orthorhombic Si<sub>2</sub>N<sub>2</sub>O(110)/hexagonal ZnO(10-10) by r2SCAN+rVV10 with HSE06 band edges => valence offset (film less substrate) -0.726 eV, conduction offset (film less substrate) 3.40 eV